Within r2SCAN+rVV10, Ag<sub>4</sub>Te<sub>3</sub> [#227] is found to have a number of electrons in occupied 4d states per Ag atom of 9.8, an occupied Ag 4d band centre relative to E<sub>F</sub> of -4.04 eV, a number of electrons in occupied 5s states per Te atom of 1.8, an occupied Te 5s band centre relative to E<sub>F</sub> of -11.22 eV, a number of electrons in occupied 5p states per Te atom of 4.6 and an occupied Te 5p band centre relative to E<sub>F</sub> of -2.54 eV.
ZrTaAl4 [F-43m] was studied in DFT (r2SCAN), where its number of electrons in occupied 4d states per Zr atom equals 3.3, its occupied Zr 4d band centre relative to E<sub>F</sub> equals -2.29 eV, its number of electrons in occupied 5d states per Ta atom equals 4.2, its occupied Ta 5d band centre relative to E<sub>F</sub> equals -2.14 eV, its number of electrons in occupied 3p states per Al atom equals 2.3 and its occupied Al 3p band centre relative to E<sub>F</sub> equals -4.43 eV.
C<sub>12</sub>H<sub>11</sub>ClN<sub>4</sub>O [#2] was studied in r2SCAN+rVV10, where its number of electrons in occupied 2p states per C atom equals 2.6, its occupied C 2p band centre relative to the VBM equals -5.00 eV, its number of electrons in occupied 1s states per H atom equals 0.6, its occupied H 1s band centre relative to the VBM equals -5.95 eV, its number of electrons in occupied 2p states per O atom equals 4.6 and its occupied O 2p band centre relative to the VBM equals -3.32 eV.
C<sub>12</sub>H<sub>10</sub>Cl<sub>3</sub>P [#15] was studied in r2SCAN+rVV10, where its number of electrons in occupied 2p states per C atom equals 3.1, its number of electrons in occupied 1s states per H atom equals 0.7, its occupied H 1s band centre relative to the VBM equals -5.13 eV, its number of electrons in occupied 3p states per P atom equals 2.5, its number of electrons in occupied 3p states per Cl atom equals 5.3 and its occupied Cl 3p band centre relative to the VBM equals -2.09 eV.
Ti2Nb2Ir [I4/mmm] was studied in DFT (r2SCAN), where its number of electrons in occupied 3d states per Ti atom equals 2.8, its occupied Ti 3d band centre relative to E<sub>F</sub> equals -1.87 eV, its number of electrons in occupied 4d states per Nb atom equals 4.4, its occupied Nb 4d band centre relative to E<sub>F</sub> equals -1.70 eV, its number of electrons in occupied 5d states per Ir atom equals 8.0 and its occupied Ir 5d band centre relative to E<sub>F</sub> equals -3.48 eV.
Within r2SCAN+rVV10, Rb3YAs2S8 [P21] is found to have a number of electrons in occupied 3p states per S atom of 4.7 and an occupied S 3p band centre relative to the VBM of -1.92 eV.
Hf2MoIr [P4/mmm] was studied in DFT (r2SCAN), where its number of electrons in occupied 5d states per Hf atom equals 3.0, its occupied Hf 5d band centre relative to E<sub>F</sub> equals -2.41 eV, its number of electrons in occupied 4d states per Mo atom equals 5.5, its occupied Mo 4d band centre relative to E<sub>F</sub> equals -1.52 eV, its number of electrons in occupied 5d states per Ir atom equals 7.9 and its occupied Ir 5d band centre relative to E<sub>F</sub> equals -3.36 eV.
Within r2SCAN+rVV10, Au<sub>3</sub>Rb<sub>3</sub>Cl<sub>8</sub> [#15] is found to have a number of electrons in occupied 4p states per Rb atom of 6.0, an occupied Rb 4p band centre relative to the VBM of -10.13 eV, a number of electrons in occupied 5d states per Au atom of 9.4, an occupied Au 5d band centre relative to the VBM of -3.26 eV, a number of electrons in occupied 3p states per Cl atom of 5.5 and an occupied Cl 3p band centre relative to the VBM of -3.06 eV.
Ga<sub>2</sub>InTe<sub>4</sub> [#121] was studied in r2SCAN+rVV10, where its number of electrons in occupied 5s states per Te atom equals 1.7, its occupied Te 5s band centre relative to E<sub>F</sub> equals -12.28 eV, its number of electrons in occupied 5p states per Te atom equals 4.2 and its occupied Te 5p band centre relative to E<sub>F</sub> equals -3.84 eV.
In<sub>6</sub>Ca<sub>2</sub>BaO<sub>12</sub> [#174] was studied in DFT (r2SCAN), where its number of electrons in occupied 5p states per Ba atom equals 5.9, its occupied Ba 5p band centre relative to the VBM equals -10.97 eV, its number of electrons in occupied 5s states per In atom equals 0.6, its occupied In 5s band centre relative to the VBM equals -4.32 eV, its number of electrons in occupied 5p states per In atom equals 0.8 and its occupied In 5p band centre relative to the VBM equals -2.53 eV.
Within DFT (r2SCAN), Th<sub>2</sub>AcGeN<sub>5</sub> [#140] is found to have a number of electrons in occupied 2p states per N atom of 4.0 and an occupied N 2p band centre relative to the VBM of -2.15 eV.
Within DFT (r2SCAN), SnIr<sub>2</sub>La<sub>2</sub> [#15] is found to have a number of electrons in occupied 5s states per Sn atom of 1.3, an occupied Sn 5s band centre relative to E<sub>F</sub> of -7.98 eV, a number of electrons in occupied 5p states per Sn atom of 2.7 and an occupied Sn 5p band centre relative to E<sub>F</sub> of -2.99 eV.